| compound | symmetry | case | theory | remark | result | measured |
|---|---|---|---|---|---|---|
| Na2Li2TiS2O2 | #12 | at 4 GPa | vdW-DF-cx | doubtful: the gap is so narrow that the bands may be crossed or inverted | computed smallest direct gap 0.119 eV | - |
| rock-salt ScN | Fm-3m | +0.75% biaxial strain in the (110) plane | HSE12 | - | computed smallest direct gap 2.327 eV; energy relative to the unstrained cell 1.920 meV/atom; mean in-plane stress, positive in tension 3.799 GPa | unstrained ScN (rock-salt, Fm-3m): smallest direct gap 2.1 eV |
| C24H16S2 | #4 | - | B3LYP | - | computed smallest direct gap 2.967 eV | - |
| CS2 | #64 | at 0.5 GPa | r²SCAN+D3(BJ) | - | computed smallest direct gap 3.076 eV | - |
| SrO2 | #62 | - | DD-r²SCANH | - | computed smallest direct gap 6.752 eV | - |
| Mn2GeSe4 | #121 | -0.8% uniaxial strain along [001] | HSE12s | - | computed smallest direct gap 2.440 eV; largest spin moment on one atom 4.445 μB | - |
| MgIn2SiN4 | #121 | - | HSE06 | - | computed smallest direct gap 2.676 eV; hole mass (harmonic mean over directions) 1.044 m_e | - |
| MgHg3S2Se2 | #42 | on the lattice of MgCd3S2Se2 | revPBE0 | - | computed smallest direct gap 1.726 eV | - |
| Ga3Al3P4N2 | P3m1 | - | HSE06 | - | computed smallest direct gap 0.634 eV; shear modulus (Hill average) 59.06 GPa; Young's modulus (Hill average) 149.9 GPa; elastic constant C11 186.0 GPa; elastic constant C12 68.02 GPa; elastic constant C13 56.18 GPa | - |
| LuOH | #166 | - | HSE06 | - | computed smallest direct gap 4.968 eV | - |
| PbGe3Se2Te2 | #42 | on the lattice of Sn3PbSe2Te2 | r²SCAN | - | computed smallest direct gap 0.875 eV | - |
| InAlAs2 | #156 | - | evGW0@r²SCAN | - | computed smallest direct gap 1.580 eV | - |
| Ag3TlZrS4 | #215 | -0.5% biaxial strain in the (001) plane | HSE06 | - | computed smallest direct gap 3.474 eV; hole mass (harmonic mean over directions) 0.804 m_e; energy relative to the unstrained cell 0.319 meV/atom; mean in-plane stress, positive in tension -0.308 GPa | - |
| Zn3STe2 | #21 | -0.75% biaxial strain in the (001) plane | mTASK | - | computed smallest direct gap 1.672 eV | - |
| SrCaV2O7 | #5 | - | HSE06 | - | computed smallest direct gap 5.169 eV; shear modulus (Hill average) 29.29 GPa; Young's modulus (Hill average) 77.19 GPa; Poisson's ratio (Hill average) 0.318; longitudinal speed of sound in a polycrystal 5.753 km/s; transverse speed of sound in a polycrystal 2.973 km/s | - |
| In5GaAlN7 | #160 | - | PBEsol | - | computed smallest direct gap 0.605 eV | - |